compound; space group; case; theory; result
rutile-type rhodium dioxide(110) slab; -; 6.3 Å film; r2SCAN; "⟨d_NN⟩ 1.936 Å; geometric slab thickness excluding atomic radii 5.698 Å; shortest interatomic distance 1.894 Å"
B2 ruthenium aluminide(110) slab; Pm-3m, cubic; 8.5 Å film; PBE; "⟨d_NN⟩ 2.588 Å; geometric slab thickness excluding atomic radii 6.332 Å; shortest interatomic distance 2.584 Å"
SnWO₄ (tin tungstate); I4₁md, tetragonal; (110) face, 9.5 Å film; r2SCAN; "⟨d_NN⟩ 1.861 Å; geometric slab thickness excluding atomic radii 9.495 Å; shortest interatomic distance 1.718 Å"
ZrTiCS; R3m; (11-20) surface, 6.7 Å film; PBE; "⟨d_NN⟩ 2.214 Å; geometric slab thickness excluding atomic radii 5.501 Å; shortest interatomic distance 2.077 Å"
TiNbAlC(10-10) slab; P-3m1, trigonal; 10.6 Å film; PBEsol; "⟨d_NN⟩ 2.269 Å; geometric slab thickness excluding atomic radii 9.345 Å; shortest interatomic distance 2.026 Å"
AuAgIn(11-20) slab; R3m, rhombohedral; 4.7 Å film; PBEsol; "⟨d_NN⟩ 2.743 Å; geometric slab thickness excluding atomic radii 3.799 Å; shortest interatomic distance 2.701 Å"
TiNiSi4; R-3m; (11-20) surface, 5.5 Å film; PBEsol; "⟨d_NN⟩ 2.328 Å; geometric slab thickness excluding atomic radii 3.772 Å; shortest interatomic distance 2.259 Å"
CaF2-type platinum dialuminide(111) slab; -; 10.2 Å film; PBEsol; "⟨d_NN⟩ 2.509 Å; geometric slab thickness excluding atomic radii 7.965 Å; shortest interatomic distance 2.485 Å"
CdCl2-type CdBr2; R-3m; sheet, 1 layer; r2SCAN+D3(BJ); "⟨d_NN⟩ 2.787 Å; separation of the outermost nuclei along the surface normal 3.143 Å; a 3.986 Å"
Sn₂GeBi₃Sb₃Se₁₂; -; isolated sheet; PBEsol; "⟨d_NN⟩ 2.792 Å; separation of the outermost nuclei along the surface normal 10.54 Å; a 7.005 Å; mean interatomic distance between germanium and its 3 nearest neighbouring atoms 2.578 Å; mean interatomic distance between tin and its 3 nearest neighbouring atoms 2.773 Å"
zinc-blende InP; F-43m; (110) surface, 6.2 Å film; PBEsol; "⟨d_NN⟩ 2.529 Å; geometric slab thickness excluding atomic radii 4.611 Å; shortest interatomic distance 2.511 Å"
ZrSi₂ (zirconium disilicide); Fddd, orthorhombic; (001) face, 11.2 Å film; PBEsol; "⟨d_NN⟩ 2.568 Å; geometric slab thickness excluding atomic radii 8.929 Å; shortest interatomic distance 2.487 Å"
ordered Ga₀.₄Al₀.₆As(11-20) slab; Cm, monoclinic; 8.0 Å film; r2SCAN; "⟨d_NN⟩ 2.432 Å; geometric slab thickness excluding atomic radii 6.515 Å; shortest interatomic distance 2.419 Å"
anti-K2NiF4-type Ca₄P₂O(100) slab; -; 6.7 Å film; PBEsol; "⟨d_NN⟩ 2.501 Å; geometric slab thickness excluding atomic radii 4.908 Å; shortest interatomic distance 2.229 Å"
CoAuAl3; P3m1; (11-20) surface, 6.1 Å film; LDA; "⟨d_NN⟩ 2.420 Å; geometric slab thickness excluding atomic radii 4.253 Å; shortest interatomic distance 2.314 Å"
WTi₃C₄(11-20) slab; R-3m, rhombohedral; 7.6 Å film; PBEsol; "⟨d_NN⟩ 2.063 Å; geometric slab thickness excluding atomic radii 6.188 Å; shortest interatomic distance 1.994 Å"
KLaC2O6; Cm; (010) surface, 5.2 Å film; PBEsol; "⟨d_NN⟩ 1.526 Å; geometric slab thickness excluding atomic radii 5.167 Å; shortest interatomic distance 1.253 Å"
Cu2S; -; (001) film, about 8 Å thick, with Au for the outermost Cu; PBEsol; "⟨d_NN⟩ 2.253 Å; separation of the outermost nuclei along the surface normal 6.974 Å; nearest-neighbor distance between a substituted site and the rest of the film 2.223 Å"
ordered Zr₀.₅Ti₀.₅C(010) slab; Pmmn, orthorhombic; 7.2 Å film; PBEsol; "⟨d_NN⟩ 1.944 Å; geometric slab thickness excluding atomic radii 5.985 Å; shortest interatomic distance 1.589 Å"
TiSSe; P6₃mc, hexagonal; isolated sheet, 2 layers; PBE+D3(BJ); "⟨d_NN⟩ 2.470 Å; separation of the outermost nuclei along the surface normal 9.239 Å; average layer spacing d_avg 6.114 Å"
face-centered tetragonal indium(110) slab; -; 4.9 Å film; PBE; "⟨d_NN⟩ 3.360 Å; geometric slab thickness excluding atomic radii 2.484 Å"
In₄AlP₂As₃(11-20) slab; R3m, rhombohedral; 4.2 Å film; PBE; "⟨d_NN⟩ 2.506 Å; geometric slab thickness excluding atomic radii 2.890 Å; shortest interatomic distance 2.311 Å"
rhombohedral bismuth(11-20) slab; R-3m, rhombohedral; 9.0 Å film; PBEsol; "⟨d_NN⟩ 3.038 Å; geometric slab thickness excluding atomic radii 6.555 Å; shortest interatomic distance 3.036 Å"
SrLa(11-20) slab; P-6m2, hexagonal; 11.6 Å film; PBEsol; "⟨d_NN⟩ 3.517 Å; geometric slab thickness excluding atomic radii 10.48 Å; shortest interatomic distance 3.193 Å"